Simulation summary

formula & system & functional & remark & result \\
\hline
wurtzite Al$_{0.67}$Sc$_{0.33}$N with 2.08% Zn and 2.08% Ti on the cation sublattice & stress-free, one quasi-random Al30Sc16TiZnN48 cell, single domain & DFT-PBEsol & the same calculation in r2SCAN+rVV10 missed its lab check & piezoelectric constant d33 34.3 pm/V; piezoelectric constant d31 -12.0 pm/V; piezoelectric constant d15 -2.5 pm/V; piezoelectric constant d33,f of a clamped film (along c) 16.20 pm/V \\
wurtzite GaN with Be on 4.17% of the cation sites and O on 4.17% of the anion sites & stress-free, one quasi-random Ga46Be2N46O2 cell, single domain & r2SCAN+rVV10 & this method missed its lab check & piezoelectric constant d33 2.7 pm/V; piezoelectric constant d31 -1.2 pm/V; piezoelectric constant d15 -2.2 pm/V; piezoelectric constant d33,f of a clamped film (along c) 2.13 pm/V \\
polar orthorhombic (Pca21) ZrO$_2$ with Nb on 3.12% of the cation sites and N on 1.56% of the anion sites & stress-free, one quasi-random Zr31NbO63N cell, single domain, axis 1 the long one and 3 along the polarization as counted from fluorite & hybrid DFT (HSE06) & not checked against measurements & piezoelectric constant d33 -1.5 pm/V; piezoelectric constant d31 -5.2 pm/V; piezoelectric constant d32 -2.7 pm/V; piezoelectric constant d15 -4.6 pm/V; piezoelectric constant d24 7.8 pm/V; piezoelectric constant d33,f of a clamped film (along c) -3.62 pm/V \\
wurtzite AlN with 16.7% La on the cation sublattice & stress-free, one quasi-random Al40La8N48 cell, single domain & DFT (LDA) & the same calculation in r2SCAN+rVV10 missed its lab check & piezoelectric constant d33 7.2 pm/V; piezoelectric constant d31 -3.5 pm/V; piezoelectric constant d15 -8.4 pm/V; piezoelectric constant d33,f of a clamped film (along c) 4.60 pm/V \\
polar orthorhombic (Pca21) ZrO$_2$ with La on 3.12% of the cation sites and Cl on 1.56% of the anion sites & stress-free, one quasi-random Zr31LaO63Cl cell, single domain, axis 1 the long one and 3 along the polarization as counted from fluorite & DFT-PBEsol & not checked against measurements & piezoelectric constant d33 -2.6 pm/V; piezoelectric constant d31 -3.0 pm/V; piezoelectric constant d32 -3.1 pm/V; piezoelectric constant d15 -3.6 pm/V; piezoelectric constant d24 9.1 pm/V; piezoelectric constant d33,f of a clamped film (along c) -4.55 pm/V \\
wurtzite GaN with Ca on 12.5% of the cation sites and Si on 12.5% of the cation sites & stress-free, one quasi-random Ga36Ca6Si6N48 cell, single domain & DFT (LDA) & the same calculation in r2SCAN+rVV10 missed its lab check & piezoelectric constant d33 4.2 pm/V; piezoelectric constant d31 -2.0 pm/V; piezoelectric constant d15 -4.4 pm/V; piezoelectric constant d33,f of a clamped film (along c) 2.86 pm/V \\
wurtzite Al0.67Sc0.33N with Zn on 4.17% of the cation sites and O on 4.17% of the anion sites & stress-free, one quasi-random Al30Sc16Zn2N46O2 cell, single domain & hybrid DFT (HSE06) & the same calculation in r2SCAN+rVV10 missed its lab check & piezoelectric constant d33 29.5 pm/V; piezoelectric constant d31 -10.0 pm/V; piezoelectric constant d15 -2.1 pm/V; piezoelectric constant d33,f of a clamped film (along c) 15.51 pm/V \\
polar orthorhombic (Pca21) HfO$_2$ with 12.5% Ce on the cation sites, the dopants filling adjacent cation planes in turn, normal to the a axis & stress-free, Hf28Ce4O64 cell, single domain, axis 1 the long one and 3 along the polarization as counted from fluorite & r2SCAN+rVV10 & not checked against measurements & piezoelectric constant d33 -3.4 pm/V; piezoelectric constant d31 -2.2 pm/V; piezoelectric constant d32 -2.3 pm/V; piezoelectric constant d15 -2.1 pm/V; piezoelectric constant d24 6.9 pm/V; piezoelectric constant d33,f of a clamped film (along c) -4.88 pm/V \\
Pca2₁ HfO$_2$ with an uncompensated oxygen-vacancy concentration of 6.25% of the O sublattice & stress-free, Hf32O60 cell, single domain, axis 1 the long one and 3 along the polarization as counted from fluorite & r2SCAN+rVV10 & not checked against measurements & piezoelectric constant d33 -4.9 pm/V; piezoelectric constant d31 -1.4 pm/V; piezoelectric constant d32 -1.8 pm/V; piezoelectric constant d15 -1.3 pm/V; piezoelectric constant d24 7.1 pm/V; piezoelectric constant d33,f of a clamped film (along c) -6.01 pm/V \\
polar orthorhombic (Pca21) Hf$_{0.5}$Zr$_{0.5}$O$_2$ with Ce on 18.8% of the cation sites & stress-free, one quasi-random Hf13Zr13Ce6O64 cell, single domain, axis 1 the long one and 3 along the polarization as counted from fluorite & hybrid DFT (HSE06) & not checked against measurements & piezoelectric constant d33 -1.5 pm/V; piezoelectric constant d31 -3.4 pm/V; piezoelectric constant d32 -1.9 pm/V; piezoelectric constant d15 -3.1 pm/V; piezoelectric constant d24 7.5 pm/V; piezoelectric constant d33,f of a clamped film (along c) -3.09 pm/V \\
wurtzite Al$_{0.83}$Sc$_{0.17}$N with 8.33% Lu on the cation sublattice & stress-free, one quasi-random Al36Sc8Lu4N48 cell, single domain & hybrid DFT (HSE06) & the same calculation in r2SCAN+rVV10 missed its lab check & piezoelectric constant d33 14.6 pm/V; piezoelectric constant d31 -5.5 pm/V; piezoelectric constant d15 -2.7 pm/V; piezoelectric constant d33,f of a clamped film (along c) 8.85 pm/V \\
wurtzite AlN with 16.7% Be and 16.7% Hf on the cation sublattice & stress-free, one quasi-random Al32Be8Hf8N48 cell, single domain & DFT-PBEsol & the same calculation in r2SCAN+rVV10 missed its lab check & piezoelectric constant d33 17.0 pm/V; piezoelectric constant d31 -6.3 pm/V; piezoelectric constant d15 -1.8 pm/V; piezoelectric constant d33,f of a clamped film (along c) 10.43 pm/V \\